Al2GaN3 in P6_3mc, Ge substituting for Al (Ge_Al) (site 2 of 2), 1 of 16 replaced
functional: PBEsol+D3
remark: doubtful: it includes the strain energy of another functional's geometry
substitution energy E_sub: 4.58 eV

Pd2CaAs2 in I4/mmm, (100)-oriented surface, 4.3 Å slab
functional: LDA
remark: doubtful: it includes the strain energy of another functional's geometry
surface formation energy: 1.01 J/m^2

HfZr3N4 in P-6m2, C substituting for N (next to 3 Hf and 3 Zr), 1 in 16
functional: r2SCAN
remark: doubtful
substitution energy E_sub: 1.98 eV

NbTaPdS6 in Cm, sheet, 2 monolayers
functional: PBE+D3(BJ)
mean distance to the closest neighbouring atom: 2.401 Å
out-of-plane distance between the outermost atoms: 9.387 Å
average layer-to-layer distance: 5.734 Å

GaAlCs2S4 in C2
functional: r2SCAN
orientationally averaged effective hole mass (harmonic average): 2.078 m_e
G_VRH: 8.35 GPa
aggregate Young's modulus Y (VRH): 21.53 GPa
excess enthalpy over a mechanical mixture of C2/c CsGaS2 and C2/c CsAlS2: 1.749 meV/atom
ν_VRH: 0.289
polycrystalline longitudinal sound velocity: 2.942 km/s

GeBi2Te4 in R-3m, sheet, 1 layer
functional: HSE06
computed smallest direct gap: 1.473 eV
lab value: bulk GeBi2Te4 (R-3m): band gap 0.23 eV

palladium ditelluride in Pa-3, (001)-oriented surface, 9.8 Å slab
functional: PET-MAD-S 1.6 (machine-learned potential)
surface formation energy: 0.19 J/m^2

GaCuBr4 in P2/m, sheet, layer number N = 1
functional: r2SCAN
computed energy band gap: 0.55 eV

zinc telluride in F-43m, (110)-oriented surface, 4.4 Å slab
functional: PBE
surface formation energy: 0.19 J/m^2
lab value: surface energy 0.56 J/m² ((110) face, fracture energy, fracture experiments)

MoW2O9 in Cmmm
functional: r2SCAN
remark: doubtful
me*: 0.26 m_e

Ga4CaO7 in C2/c, neutral Ga vacancy (V_Ga) (site 1 of 2), 24-atom supercell
functional: LDA
net μ_spin per cell: 3 Bohr magnetons
largest single-site spin moment (m_max): 0.439 Bohr magnetons

MgC4H4O4 in C2
functional: PBEsol
a-axis lattice constant: 7.825 Å
lattice parameter b: 6.094 Å
c: 6.336 Å

Ga2ZrScGe2 in Amm2, (010)-oriented surface, 3.9 Å slab
functional: r2SCAN
surface formation energy: 1.21 J/m^2

SnMg2Li in Cm
functional: LDA
volume: 20.7 Å³/atom

Fe2Se3O9 in P6_3/m
functional: BLYP
remark: not the ground state
largest single-site spin moment (m_max): 3.924 Bohr magnetons

Sn8CuAu in C222, (100)-oriented surface, 12.9 Å slab
functional: r2SCAN
workfunction: 4.33 eV